First-principles data

compound	space group	functional	result
Sr₃Ca₁₂La	P4/mmm	r2SCAN	field gradient Vzz (La) 2.73 ×10²¹ V/m²; field gradient's asymmetry (La) 0.00; quadrupole coupling size (La) 13.6 MHz; highest NQR line (La) 2.91 MHz
ScZnSn	P6₃/mmc	r2SCAN	field gradient Vzz (Zn) 0.98 ×10²¹ V/m²; field gradient's asymmetry (Zn) 0.00; quadrupole coupling size (Zn) 2.88 MHz; highest NQR line (Zn) 0.864 MHz; field gradient Vzz (Sn) -0.05 ×10²¹ V/m²; field gradient's asymmetry (Sn) 0.00
La2GaSi2	C2/m	r2SCAN	field gradient Vzz (Ga) -3.68 ×10²¹ V/m²; field gradient's asymmetry (Ga) 0.67; quadrupole coupling size (Ga) 15.2 MHz; highest NQR line (Ga) 8.16 MHz
TlBeF₃	Pnma	r2SCAN	field gradient Vzz (Tl) 1.08 ×10²¹ V/m²; field gradient's asymmetry (Tl) 0.89; field gradient Vzz (Be) -0.28 ×10²¹ V/m²; field gradient's asymmetry (Be) 0.95; quadrupole coupling size (Be) 0.356 MHz; highest NQR line (Be) 0.203 MHz